Simulation summary

Crystal, Symmetry, Case, Method, Calculated energy gap [eV], experiment
Nb2AlC, R-3m, "+3% biaxial strain in the (0001) plane, other dimensions held", DFT (r2SCAN), 0.00, "unstrained Nb2AlC (MAX phase): band gap 0 eV (metallic, no gap)"
NaCl-type gallium monophosphide, -, -, r2SCAN+SOC, 0.00, "GaP (phase not stated): band gap 2.32 eV (77 K, indirect)"
Ag2CdGeTe4, I-42m, -, hybrid DFT (HSE06), 0.53, -
CuPtTe4, P2/m, -, DFT (r2SCAN), 0.00, -
BiCl2SbTe2, Pm, -, r2SCAN+D3(BJ), 1.38, -
Al3BP4, R3m, -, evGW0@r2SCAN, 2.08, -
HfPd, Pmma, -, HSE03+SOC, 0.00, -
rock-salt zinc monoxide, -, -, HSE06+D3(BJ), 2.54, ZnO (phase not stated): band gap 3.35 eV (bulk literature value)